First-principles data

Calculations on the Wulff shape of monoclinic (P21/c) ZrO2 (with water at a chemical potential of -1.0 eV from a free molecule's energy at 0 K, built from the faces (-101), (-111), (001), (010), (011), (100), (101), (110), (111)) with r2SCAN+rVV10 (remark: not checked against measurements) yield an area share of the (-111) faces of 19 %, an area share of the (111) faces of 14 %, an area share of the (001) faces of 8 %, an area share of the (100) faces of 8 %, an area share of the (010) faces of 7 % and an area share of the (-101) faces of 6 %.